DFT results

Task: estimate the RPBE result for the Si-terminated fluorite CoSi2(111) / 7 atomic planes of N-terminated rock-salt TaN(111) / Si-terminated fluorite CoSi2(111) junction (listed from the bottom up, matched at 9:13:9 surface cells, strained by up to 0.4%, each crystal's close-packed rows turned from the last one's by 14° then 14°, the two leads aligned) (remark: the same calculation in r2SCAN missed its lab check; an idealized interface; a layer is distorted or partly rebuilt; counted to the lower form of the bare face).
Answer: work of adhesion between the lower CoSi2 and the TaN 0.66 J m⁻² and work of adhesion between TaN and upper CoSi2 0.54 J m⁻²